Computed values

formula, space group, theory, result
6H-CdI2, "P3m1, trigonal", r²SCAN+rVV10, F_vib(50 K) 12 meV atom⁻¹; F_vib(100 K) 2 meV atom⁻¹; F_vib(200 K) -34 meV atom⁻¹; F_vib(298 K) -83 meV atom⁻¹; F_vib(600 K) -276 meV atom⁻¹; F_vib(1000 K) -592 meV atom⁻¹
BaGa4, "I4/mmm, tetragonal", DFT-r2SCAN, maximum phonon wavenumber 205 cm^-1; ⟨ωph⟩ 122 cm^-1; Debye temperature from the mean phonon frequency 234 K; max. phononic bandgap width 8 cm^-1; zero-point energy correction 22.7 meV atom⁻¹; isochoric specific heat capacity (298 K) 0.290 J/(g K)
c-Zr3N4, I-43d, DFT-r2SCAN, maximum phonon wavenumber 688 cm^-1; ⟨ωph⟩ 372 cm^-1; Debye temperature from the mean phonon frequency 713 K; max. phononic bandgap width 16 cm^-1; zero-point energy correction 69.1 meV atom⁻¹; isochoric specific heat capacity (298 K) 0.399 J/(g K)
ZnO, "P3m1, trigonal", DFT-r2SCAN, mean onsite force constant of the zinc atoms 176 N/m; mean onsite force constant of the oxygen atoms 205 N/m